DFT results

With HSE06, we obtain for H_i-N_O in baddeleyite-type HfO2 (charge -1, spin 1/2, on the O site with 3 Hf at a mean 2.08 Å, about C1 symmetry, nucleus: Hf with 7 O at 2.06 to 2.24 Å, 3.38 Å from the atom with the most spin) (remark: hardly checked against measurements for such a metal; this charge is never the stable one; the orbital term is left out, and may be large; the isotropic part lacks core polarization) a smallest-magnitude principal value of the ¹⁷⁷Hf hyperfine tensor of 14.2 MHz, a ¹⁷⁷Hf HFC principal value A_ii (second largest in magnitude) of 16.6 MHz and a largest-magnitude principal value of the ¹⁷⁷Hf hyperfine tensor of 17.4 MHz.